rev-vdW-DF2 gives the reaction (Cp)* → cyclo[CCHCHCHCH]* + H* on Pt(111) a C-H bond length in the transition state (breaking bond) of 1.68 Å, a ν_imag of the transition state (magnitude, slab frozen) of 812 cm-1, a net atomic Bader charges summed over the adsorbate in the transition state of 0.11 e and a zero-point energy correction to the forward activation energy of -0.17 eV.
rev-vdW-DF2 gives the HCO* → CO* + H* elementary reaction on Si-terminated ZrSi2 ((021) facet, axes c < a < b) a C-H bond length in the transition state (breaking bond) of 1.54 Å, a ν_imag of the transition state (magnitude, slab frozen) of 1080 cm-1, a net atomic Bader charges summed over the adsorbate in the transition state of -1.39 e and a zero-point energy correction to the forward activation energy of -0.15 eV.
rev-vdW-DF2 gives the reaction ZrCp2* → Zr(cyclo[CCHCHCHCH])(Cp)* + H* on Al-terminated D023-ZrAl3(110) a C-H bond length in the transition state (breaking bond) of 1.48 Å, a ν_imag of the transition state (magnitude, slab frozen) of 1225 cm-1, a net atomic Bader charges summed over the adsorbate in the transition state of -0.69 e and a zero-point energy correction to the forward activation energy of -0.16 eV.
rev-vdW-DF2 predicts that the reaction Ni(acac)2* → Ni(CH3C(O)CC(CH3)O)(acac)* + H* on Al/Ni-terminated NiAl(110) precovered with 4.9 C2H5 per nm² (1.64 nm² cell, acac: acetylacetonate) has a C-H bond length in the transition state (breaking bond) of 1.59 Å, a ν_imag of the transition state (magnitude, slab frozen) of 877 cm-1, a net atomic Bader charges summed over the adsorbate in the transition state of -1.45 e and a zero-point energy correction to the forward activation energy of -0.17 eV.
rev-vdW-DF2 gives the reaction Mo((CH3)3CN)2Cl2* → Mo(CH3C(CH2)(CH3)N)((CH3)3CN)Cl2* + H* on Mo(110) precovered with 9.1 NH per nm² (1.75 nm² cell) (remark: the layer has a lower arrangement that the search missed; the layer rearranges into a higher form than its reference, and a lower one may exist) a C-H bond length in the transition state (breaking bond) of 1.53 Å, a ν_imag of the transition state (magnitude, slab frozen) of 923 cm-1, a net atomic Bader charges summed over the adsorbate in the transition state of -1.95 e and a zero-point energy correction to the forward activation energy of -0.15 eV.
rev-vdW-DF2 gives the dissociation of adsorbed CCH2CHCCCHCHC into adsorbed CCHCHCCCHCHC and H on Ir(100) a C-H bond length in the transition state (breaking bond) of 1.47 Å, a ν_imag of the transition state (magnitude, slab frozen) of 821 cm-1, a net atomic Bader charges summed over the adsorbate in the transition state of -0.94 e and a zero-point energy correction to the forward activation energy of -0.16 eV.
rev-vdW-DF2 predicts that CHC* dissociating to C2* + H* on Al/Cu-terminated θ-CuAl2(101) (remark: the surface itself rearranges) has a C-H bond length in the transition state (breaking bond) of 1.72 Å, a ν_imag of the transition state (magnitude, slab frozen) of 989 cm-1, a net atomic Bader charges summed over the adsorbate in the transition state of -2.68 e and a zero-point energy correction to the forward activation energy of -0.14 eV.
rev-vdW-DF2 predicts that C2H4* → CH2CH* + H*, Al/Cu-terminated η2-CuAl(001), axes b < c < a has a C-H bond length in the transition state (breaking bond) of 1.92 Å, a ν_imag of the transition state (magnitude, slab frozen) of 581 cm-1, a net atomic Bader charges summed over the adsorbate in the transition state of -1.54 e and a zero-point energy correction to the forward activation energy of -0.17 eV.
rev-vdW-DF2 gives CH3C* → CH2C* + H* on the Al-terminated Ni2Al3(10-11) surface a C-H bond length in the transition state (breaking bond) of 2.00 Å, a ν_imag of the transition state (magnitude, slab frozen) of 338 cm-1, a net atomic Bader charges summed over the adsorbate in the transition state of -2.48 e and a zero-point energy correction to the forward activation energy of -0.17 eV.
rev-vdW-DF2 predicts that the reaction Rh(EtCp)(cod)* → Rh(cyclo[C(CHCH3)CHCHCHCH])(cod)* + H* on Rh(211) precovered with 11.2 H per nm² (1.78 nm² cell, cod: 1,5-cyclooctadiene) has a C-H bond length in the transition state (breaking bond) of 1.61 Å, a ν_imag of the transition state (magnitude, slab frozen) of 666 cm-1, a net atomic Bader charges summed over the adsorbate in the transition state of 0.25 e and a zero-point energy correction to the forward activation energy of -0.13 eV.
rev-vdW-DF2 gives the reaction Ti(CH3)2Cp2* → Ti(cyclo[CCHCHCHCH])(CH3)2(Cp)* + H* on Si/Ti-terminated Ti5Si3(0001) (remark: the program warned about an electronic state; the barrier may be too low, as DFT didn't follow the whole path) a C-H bond length in the transition state (breaking bond) of 1.72 Å, a ν_imag of the transition state (magnitude, slab frozen) of 417 cm-1, a net atomic Bader charges summed over the adsorbate in the transition state of -1.06 e and a zero-point energy correction to the forward activation energy of -0.12 eV.
rev-vdW-DF2 gives CH3CH2OH* dissociation to CH3CHOH* + H* on CH2CHCHCH2/Ru(0001) with 2.0 CH2CHCHCH2 species/nm² (A = 1.02 nm²) a C-H bond length in the transition state (breaking bond) of 1.50 Å, a ν_imag of the transition state (magnitude, slab frozen) of 918 cm-1, a net atomic Bader charges summed over the adsorbate in the transition state of -0.19 e and a zero-point energy correction to the forward activation energy of -0.16 eV.
rev-vdW-DF2 predicts that the reaction Ni(acac)2* → Ni(CH3C(O)CHC(CH2)O)(acac)* + H* on Ni/Si-terminated NiSi(111) precovered with 1.3 acac per nm² (1.54 nm² cell, acac: acetylacetonate) has a C-H bond length in the transition state (breaking bond) of 1.99 Å, a ν_imag of the transition state (magnitude, slab frozen) of 388 cm-1, a net atomic Bader charges summed over the adsorbate in the transition state of -3.12 e and a zero-point energy correction to the forward activation energy of -0.18 eV.
rev-vdW-DF2 gives the reaction Sc(N(CH3)2)3* → Sc(CH3NCH2)(N(CH3)2)2* + H* on Al/Sc-terminated Al3Sc(111) precovered with 6.9 CH3 per nm² (A = 2.03 nm²) a C-H bond length in the transition state (breaking bond) of 1.90 Å, a ν_imag of the transition state (magnitude, slab frozen) of 792 cm-1, a net atomic Bader charges summed over the adsorbate in the transition state of -0.11 e and a zero-point energy correction to the forward activation energy of -0.17 eV.
rev-vdW-DF2 predicts that the reaction Mo(C6H6)* → Mo(cyclo[CCHCHCHCHCH])* + H* on Si-terminated Mo5Si3(110) has a C-H bond length in the transition state (breaking bond) of 1.54 Å, a ν_imag of the transition state (magnitude, slab frozen) of 966 cm-1, a net atomic Bader charges summed over the adsorbate in the transition state of -0.08 e and a zero-point energy correction to the forward activation energy of -0.17 eV.
rev-vdW-DF2 gives the reaction Sc(N(CH3)2)2* → Sc(CH3NCH2)(N(CH3)2)* + H* on Sc/Si-terminated ScSi(010) (axes c < a < b) (remark: the barrier may be too low, as DFT didn't follow the whole path) a C-H bond length in the transition state (breaking bond) of 1.59 Å, a ν_imag of the transition state (magnitude, slab frozen) of 1049 cm-1, a net atomic Bader charges summed over the adsorbate in the transition state of -0.66 e and a zero-point energy correction to the forward activation energy of -0.16 eV.
rev-vdW-DF2 gives the reaction CH3* → CH2* + H* on Al/Rh-terminated RhAl(110) precovered with 7.9 CH3 per nm² (1.01 nm² cell) a C-H bond length in the transition state (breaking bond) of 1.85 Å, a ν_imag of the transition state (magnitude, slab frozen) of 605 cm-1, a net atomic Bader charges summed over the adsorbate in the transition state of -0.84 e and a zero-point energy correction to the forward activation energy of -0.13 eV.
rev-vdW-DF2 predicts that the reaction (Cp)* → cyclo[CCHCHCHCH]* + H* on Si-terminated PtSi(011) (axes b < a < c) precovered with 15.8 Si per nm² (A = 1.58 nm²) (remark: the surface itself rearranges; the search may have missed a lower arrangement of the layer) has a C-H bond length in the transition state (breaking bond) of 1.69 Å, a ν_imag of the transition state (magnitude, slab frozen) of 744 cm-1, a net atomic Bader charges summed over the adsorbate in the transition state of -1.24 e and a zero-point energy correction to the forward activation energy of -0.21 eV.
rev-vdW-DF2 predicts that the reaction CHC* → C2* + H* on Si-terminated NbSi2(10-12) precovered with 11.7 Si per nm² (1.53 nm² cell) (remark: the layer has a lower arrangement that the search missed; the barrier may be too high, as the path starts above the reactants' lowest state; the surface itself rearranges; a lower path, on which other bonds change too, may exist) has a C-H bond length in the transition state (breaking bond) of 1.54 Å, a ν_imag of the transition state (magnitude, slab frozen) of 891 cm-1, a net atomic Bader charges summed over the adsorbate in the transition state of -2.04 e and a zero-point energy correction to the forward activation energy of -0.19 eV.
rev-vdW-DF2 predicts that the reaction CH3CCH3* → CH3CCH2* + H* on Mo/Si-terminated tetragonal MoSi2(110) has a C-H bond length in the transition state (breaking bond) of 1.71 Å, a ν_imag of the transition state (magnitude, slab frozen) of 722 cm-1, a net atomic Bader charges summed over the adsorbate in the transition state of -1.04 e and a zero-point energy correction to the forward activation energy of -0.12 eV.